HfZrV$_{2}$S$_{8}$ (space group P2/m, monoclinic) was studied in TPSS, where its magnetization M equals 0.17 μB/atom.

Within r²SCAN, CdZrCSe (space group P3m1, trigonal) is found to have a V/N of 22.9 Å³ per atom.

Within LDA, WMo2VS8 (space group Imm2) (-3.6% biaxial strain in the (010) plane) is found to have a V/N of 15.7 Å³ per atom.

AlSb (space group R-3m) (at 4 GPa) was studied in rSCAN, where its average DOS within approximately ±0.2 eV of the Fermi level equals 0.479 states/eV per atom and its average band velocity magnitude at E$_{F}$ equals 14.66 10⁵ m/s.